Simulation summary

* tungsten atom in place of aluminum at the Σ5 [001](310) symmetric tilt grain boundary in L12 Al3Sc, X_Al substitutional at the GB, distance to GB plane 0.9 Å, one X atom per 1.06 nm²: r2SCAN (remark: not checked against measurements) segregation energy from a substitutional site in bulk Al3Sc (negative if bound) -1.50 eV